Calculations on a hydrogen atom occupying an oxygen lattice site (HO) in tungstia in P21/c (4e Wyckoff site, 2 W neighbours, mean distance 1.91 Å) with DFT-HSE06 yield a shortest H–W bond length, q = +1 of 1.91 Å, a H dopant offset from the lattice site at q = +1 of 0.11 Å, a shortest H–W bond length, q = 0 of 1.91 Å and a H dopant offset from the lattice site at q = 0 of 0.14 Å.